DFT results

r2SCAN+rVV10 with HSE06 band edges predicts that Ruddlesden-Popper Ba2ZrS4 (001)/tetragonal ZrO2 (001) has a valence offset (film less substrate) of 2.19 eV and a conduction offset (film less substrate) of -2.14 eV. r2SCAN+rVV10 with dielectric-dependent hybrid r2SCAN band edges predicts that F-43m CuBr(110) on I-42d CuInSe2(110) (remark: not checked against measurements) has a valence offset (film less substrate) of -0.49 eV and a conduction offset (film less substrate) of 1.41 eV.